clean wurtzite ZnO(10-10), ordered monolayer of C6H6O (R-OH → RO* + H*, R = phenyl, H* on a surface anion), molecules packed at 3.98 per nm², 2 to a cell by r²SCAN+rVV10 on rev-vdW-DF2 geometries (remark: this kind of calculation missed its lab check; such changes were mostly too negative) -> change in work function on coating (the step in the vacuum level, with no band bending) -0.04 eV
bare GaN(10-10), ordered monolayer of the thiol C12H23F3S (R-SH → RS* + H*, R = 12,12,12-trifluorododecyl, H* on a surface anion), 2.43 molecules per nm², 2 per cell by r²SCAN+rVV10 on rev-vdW-DF2 geometries (remark: this kind of calculation missed its lab check; such changes were mostly too negative) -> change in work function on coating (the step in the vacuum level, with no band bending) -0.55 eV
pristine RuO2(110), ordered monolayer of the phosphonic acid C6H7O3P (R-PO(OH)2 → RPO3H* + H*, R = phenyl, H* on a surface anion), molecules packed at 5.1 per nm², 2 to a cell by BEEF-vdW on rev-vdW-DF2 geometries (remark: this kind of calculation missed its lab check; r2SCAN+rVV10's magnetism here may be an artefact; such changes were mostly too negative; not every molecule is bonded to the surface; protons moved, so the layer isn't quite the equation's product; without spin, though the layer may be magnetic) -> change in work function on coating -1.13 eV
clean rutile TiO2 (110) surface, ordered monolayer of the thiol C12H23F3S (R-SH → RS* + H*, R = 12,12,12-trifluorododecyl, H* on a surface anion), molecules packed at 2.61 per nm², 1 to a cell by optB88-vdW on rev-vdW-DF2 geometries (remark: this kind of calculation missed its lab check; sensitive to the slab's thickness; such changes were mostly too negative) -> change in work function on coating (the step in the vacuum level, with no band bending) -0.34 eV
pristine RuAl(110), ordered monolayer of the phosphonic acid C6H2F5O3P (R-PO(OH)2 → RPO3H* + ½ H2, R = pentafluorophenyl), molecules packed at 3.99 per nm², 2 to a cell by rev-vdW-DF2 (remark: this kind of calculation missed its lab check; r2SCAN+rVV10's magnetism here may be an artefact; such changes were mostly too negative) -> change in work function on coating -0.42 eV
4H-SiC(0001), with one OH on each top Si atom, ordered monolayer of the aminosilane C16H21NSi (O-H* + R-SiMe2(NMe2) → O-SiMe2R* + HNMe2, R = biphenyl-4-yl), 2.04 molecules per nm², 1 per cell by BEEF-vdW on rev-vdW-DF2 geometries (remark: this kind of calculation missed its lab check; on the hexagonally stacked one of this polytype's two terraces; such changes were mostly too negative; the uncoated slab has two close forms, which differ in work function; the reference surface relaxed to a lower form) -> change in work function on coating (the step in the vacuum level, with no band bending) -0.46 eV
bare Pt(111), ordered monolayer of the phosphonic acid C11H23O3P (R-PO(OH)2 → RPO3H* + ½ H2, R = undec-10-enyl), 5 molecules per nm², 1 per cell by rev-vdW-DF2 (remark: this kind of calculation missed its lab check; such changes were mostly too negative; includes a rearrangement of the surface) -> change in work function on coating -1.93 eV
pristine AlN(10-10), ordered monolayer of the alcohol C4H10O (R-OH → RO* + H*, R = butyl, H* on a surface anion), molecules packed at 4.32 per nm², 2 to a cell by BEEF-vdW on rev-vdW-DF2 geometries (remark: this kind of calculation missed its lab check; such changes were mostly too negative) -> change in work function on coating (the step in the vacuum level, with no band bending) -0.05 eV